DFT results

Formula; Symmetry; System; Method; Remark; Result; experimental value
TiNbAl; P6₃/mmc, hexagonal; -; DFT (r2SCAN); -; volume 16.7 Å³/atom; -
cadmium thioaluminate; P-42m, tetragonal; same cell size and shape as MgAl₂S₄; MACE-MPA-0 (machine-learned potential); -; lowest optical phonon at the zone centre (negative if imaginary) 76.02 cm⁻¹; -
scandium(III) selenide; Pnma, orthorhombic; +3% isotropic strain within the (001) plane; vdW-DF3-opt1; -; "energy relative to the unstrained cell 15.16 meV/atom; mean in-plane stress, positive in tension 3.856 GPa"; -
MgZnPb₂As₄; I-4, tetragonal; same cell size and shape as MgZnSn₂As₄; HISS; -; computed smallest direct gap 0.601 eV; -
NiCuTe; F-43m; -3% biaxial strain in the (001) plane, other dimensions held; PET-OMat-S (machine-learned potential); -; lowest optical phonon at the zone centre (negative if imaginary) 131.8 cm⁻¹; -
Rb4OSe; P4/mmm; -; SevenNet-0 (machine-learned potential); -; formation energy -0.94 eV/atom; -
NbPt₄; I4/m, tetragonal; -; MACE-MPA-0 (machine-learned potential); without LO-TO splitting; highest zone-center phonon frequency 150 cm-1; -
Ti₂WMoS₂Se₆; Pmm2, orthorhombic; -; revTPSS; doubtful: it includes the strain energy of another functional's geometry; energy of mixing from W3MoS2Se6 and Ti3MoS2Se6 in the Pmm2 structure 36.96 meV/atom; -
Nb2C; P-3m1; +2.4% biaxial strain in the (10-10) plane, other dimensions held; hybrid DFT (HSE06); -; computed band gap 0.00 eV; unstrained NbC0.5 (alloy, orthorhombic): band gap = 0 eV (a metal, no gap)
BeLiVO₄; I-4, tetragonal; -; r2SCAN+D3(BJ); -; volume 10.8 Å³/atom; -
vanadium; Fd-3m, cubic; -; PBEsol+DMFT; -; "largest lasting moment of a d shell in the paramagnet 0.338 μB; largest instantaneous moment of a d shell 1.997 μB; mass enhancement of the quasiparticles 1.277"; -
MgPtRhIn; F-43m; -; DFT (r2SCAN); without LO-TO splitting; highest zone-center phonon frequency 274 cm-1; -
Sc₂In₃Ga₃N₈; P3m1, trigonal; -; hybrid DFT (HSE06); without LO-TO splitting; highest zone-center phonon frequency 720 cm-1; -
NiZrF₆; Fm-3m, cubic; -1.5% isotropic strain within the (001) plane; hybrid DFT (HSE06); -; net magnetic moment 0.25 μB/atom; -
AgAu₅Zn₂; I4/mmm, tetragonal; -; DFT (PBEsol); -; density of states within about 0.2 eV of the Fermi level 0.328 states/eV per atom; -
A15 V₃Pb; Pm-3n, cubic; -; BLYP; -; lowest optical phonon at the zone centre (negative if imaginary) 39.85 cm⁻¹; -
Ge₃Ga₃Sb₃Se₂S; P31m, trigonal; -; vdW-DF3-opt2; -; formation energy -0.22 eV/atom; -
InAl₄As₃P₂; Imm2, orthorhombic; -; LAK; -; computed band gap 1.90 eV; -
ScHfZn4; P4/mmm; -; DFT (PBEsol); -; computed band gap 0.00 eV; -
Nb₇Au; P4/mmm, tetragonal; -; DFT (PBEsol); -; lowest optical phonon at the zone centre (negative if imaginary) 93.23 cm⁻¹; -
ScPtGa; P-6m2, hexagonal; -; hybrid DFT (HSE06); -; computed band gap 0.00 eV; -
CMo2; P-3m1; +1.5% biaxial strain in the (10-10) plane, other dimensions held; DFT (PBEsol); -; lowest optical phonon at the zone centre (negative if imaginary) 189.8 cm⁻¹; -
In₂Ga₂N₃Sb; R3m, rhombohedral; -; DFT (LDA); -; volume 16.8 Å³/atom; -
K5AuBi2; R-3m; -; MACE-MPA-0+D3(BJ) (machine-learned potential); without LO-TO splitting; highest zone-center phonon frequency 148 cm-1; -
LaAu₄; I4/mmm, tetragonal; -; PET-OMat-S (machine-learned potential); without LO-TO splitting; highest zone-center phonon frequency 158 cm-1; -
TiSi₃C₄; Amm2, orthorhombic; -; DFT (r2SCAN); doubtful; mean electron effective mass 0.56 m_e; -
LaSeBr; P4/nmm; -; r2SCAN+D3(BJ)-ATM; -; formation energy -2.34 eV/atom; -
ZrWMo₂Si₈; P4/mmm, tetragonal; -; HISS; without LO-TO splitting; highest zone-center phonon frequency 463 cm-1; -
Nb₄CuAg; P4mm, tetragonal; -; PET-OMAD-S (machine-learned potential); -; volume 16.5 Å³/atom; -
Ca2PtAuN; P4/mmm; on the lattice of Ca2NiAuN; DFT (r2SCAN); -; resistivity times mean free path, ρλ (along c) 8.895 10⁻¹⁶ Ω m²; -
Y2LuInO; P4/mmm; -; DFT (PBEsol); -; "lowest optical phonon at the zone centre (negative if imaginary) 98.37 cm⁻¹; resistivity from phonons at 300 K (in the basal plane) 28.89 μΩ cm; resistivity from phonons at 300 K (along c) 30.77 μΩ cm; electrons' mean free path at 300 K 5.585 nm"; -
PdPb₂; I4/mcm, tetragonal; same cell size and shape as PdIn₂; HSE12s; -; density of states within about 0.2 eV of the Fermi level 0.352 states/eV per atom; -